Simulation summary

PBEsol gives a neutral P vacancy (next to 3 B and 1 Ga) in GaBP2 (R3m) (under +1% of biaxial strain in the (0001) plane ({111} on the underlying cubic axes), 28-atom cell, from the pure elements) (remark: doubtful: it includes the strain energy of another functional's geometry) a formation energy of 3.18 eV.